Simulation summary

Q: What does r2SCAN+rVV10 with HSE06 band edges give for ZnTe(100)/InGaAs2(001) [zincblende (100)], coincidence cell 4?
A: The valence band discontinuity ΔE_v (positive if higher in ZnTe) is -0.589 eV and the conduction band discontinuity ΔE_c (positive if higher in ZnTe) is 0.886 eV.

Q: What does r2SCAN+rVV10 give for a SnO/arsenene van der Waals heterostructure?
A: The interface binding energy is 10.8 meV/Å^2, the separation between the two sheets is 3.89 angstrom and the interfacial dipole is -0.102 eV.

Q: What does r2SCAN+rVV10 give for the HoHg(100)/K2PtS2(001) interface?
A: The shortest interatomic distance across the interface is 2.96 angstrom and the interfacial dipole is 2.74 eV.

Q: What does r2SCAN+rVV10 with HSE06 band edges give for Cs2P3(001)/RbAu(110)?
A: The valence band discontinuity ΔE_v (positive if higher in Cs2P3) is 0.141 eV and the conduction band discontinuity ΔE_c (positive if higher in Cs2P3) is 1.35 eV.

Task: estimate the r2SCAN+rVV10 result for Pna21 LiB3O5(210) on Cmc21 Ca3Ti2O7(100).
Answer: ideal work of separation (W_sep) 1.19 J m⁻², shortest interatomic distance across the interface 1.38 angstrom and interfacial dipole 1.84 eV

Task: estimate the r2SCAN+rVV10 result for the AlF3(01-12)/TeO3(01-12) interface.
Answer: ideal work of separation (W_sep) 2.42 J m⁻², shortest interatomic distance across the interface 1.82 angstrom and interfacial dipole 0.700 eV

Task: estimate the a dielectric-dependent hybrid+SOC result for the Sr0.5Ba0.5HfO3/Pb0.5Ba0.5HfO3 heterojunction, (001) orientation, at the in-plane lattice constant of SrSnO3.
Answer: valence band discontinuity ΔE_v (positive if higher in Sr0.5Ba0.5HfO3) -0.855 eV, calculated band gap of Sr0.5Ba0.5HfO3 5.99 eV and calculated band gap of Pb0.5Ba0.5HfO3 3.98 eV

Q: What does r2SCAN+rVV10 with HSE06 band edges give for P4/mmm TaRu(101) on I4/mcm SrS2(001) (remark: this method failed a lab check: a barrier's change between two metals on one substrate)?
A: The Schottky barrier height for electrons is 1.09 eV and the Schottky barrier height for holes is 1.29 eV.

Task: estimate the r2SCAN with hybrid band edges result for the a-Si0.6La0.4O1.8/GaN interface (remark: a learned potential made the glass).
Answer: hole barrier height 1.07 eV

Q: What does r2SCAN+rVV10 give for the YZn(110)/ScAlO3(100) interface (remark: this method failed a lab check: work of separation)?
A: The ideal work of separation (W_sep) is 2.08 J m⁻².

Task: estimate the r2SCAN+rVV10 with HSE06 band edges result for a Be(10-11)/Ca4As2O(101) stack, coincidence cell 3 (remark: this method failed a lab check: a barrier's change between two metals on one substrate).
Answer: Schottky barrier height for electrons 0.623 eV and Schottky barrier height for holes 1.24 eV

Q: What does r2SCAN+rVV10 give for the orthorhombic BaTiO3(010)/ZnSe(110) interface?
A: The ideal work of separation (W_sep) is 1.04 J m⁻², the shortest interatomic distance across the interface is 2.01 angstrom and the interfacial dipole is -1.86 eV.

Task: estimate the r2SCAN+rVV10 with HSE06 band edges result for MoO3(100)/NaH(100).
Answer: valence band discontinuity ΔE_v (positive if higher in MoO3) -1.98 eV and conduction band discontinuity ΔE_c (positive if higher in MoO3) -3.67 eV

Q: What does r2SCAN+rVV10 give for P42/n Zr3Ge(110) on P42/mnm IrO2(100)?
A: The ideal work of separation (W_sep) is 7.13 J m⁻², the shortest interatomic distance across the interface is 2.00 angstrom and the contact potential difference Φ(Zr3Ge) − Φ(IrO2) is -2.42 eV.

Task: estimate the r2SCAN+rVV10 result for the tetragonal BaTiO3(110)/LaTaO4(100) interface.
Answer: ideal work of separation (W_sep) 1.34 J m⁻², shortest interatomic distance across the interface 2.36 angstrom and interfacial dipole 0.262 eV

Task: estimate the r2SCAN result for the (02-27) surface of Ba3Lu4O9 in R32.
Answer: surface formation energy 1.06 J m⁻²

Task: estimate the r2SCAN+rVV10 with HSE06 band edges result for a NdSe(100)/BaZrO3(100) stack (remark: this method failed a lab check: a barrier's change between two metals on one substrate; 4f levels left out).
Answer: Schottky barrier height for electrons 0.101 eV and Schottky barrier height for holes 4.58 eV

Task: estimate the r2SCAN+rVV10 with HSE06 band edges result for KMgF3(110)/LiZnN(110).
Answer: valence band discontinuity ΔE_v (positive if higher in KMgF3) -5.87 eV and conduction band discontinuity ΔE_c (positive if higher in KMgF3) 2.02 eV

Q: What does r2SCAN+rVV10 give for the Sb2Te(0001)/Pd(111) interface?
A: The ideal work of separation (W_sep) is 2.21 J m⁻², the shortest interatomic distance across the interface is 2.48 angstrom and the contact potential difference Φ(Sb2Te) − Φ(Pd) is -1.26 eV.

Task: estimate the r2SCAN+rVV10 result for the Dy(10-10)/GeSe(001) interface, coincidence cell 2.
Answer: shortest interatomic distance across the interface 2.71 angstrom and interfacial dipole -0.653 eV

Q: What does r2SCAN+rVV10 with HSE06 band edges give for InAs(110)/BAs(110)?
A: The valence band discontinuity ΔE_v (positive if higher in InAs) is -0.517 eV and the conduction band discontinuity ΔE_c (positive if higher in InAs) is -1.98 eV.

Q: What does r2SCAN+rVV10 with HSE06 band edges give for a PtTeS/MoS2 van der Waals heterostructure (remark: this method failed a lab check: barrier for holes)?
A: The valence band discontinuity ΔE_v (positive if higher in MoS2) is 0.224 eV.

Task: estimate the r2SCAN+rVV10 with HSE06 band edges result for CuPd(110) on LaAlO3(11−20) (rhombohedral perovskite structure).
Answer: Schottky barrier height for electrons 1.93 eV

Task: estimate the r2SCAN+rVV10 with HSE06 band edges result for CaTe(100)/CuInO2(01-12).
Answer: valence band discontinuity ΔE_v (positive if higher in CaTe) 0.681 eV and conduction band discontinuity ΔE_c (positive if higher in CaTe) 1.02 eV